First-principles data

Within DFT-PBEsol, hexagonal diamond Sn [P6_3/mmc] (-1% biaxial strain in the (11-20) plane) is found to have a lattice parameter along the a axis of 4.585 Å, a unit-cell parameter c of 7.500 Å, a mass per unit volume of 5.725 g cm⁻³, a mean nearest-neighbour (NN) spacing of 2.811 Å, a shortest bond length from Sn to its first coordination sphere of 2.811 Å and a largest Sn–ligand distance in the first coordination shell of 2.822 Å. Experiment gives unstrained Sn (A5, I41/amd) a density of 7.3 g/cm³ (298 K).